formula	symmetry	theory	energy above hull (E_hull) [meV per atom]	cohesion energy [eV atom⁻¹]	ρ [g/cc]
MgCd4S5	R3m	r2SCAN+rVV10	16	3.20	4.30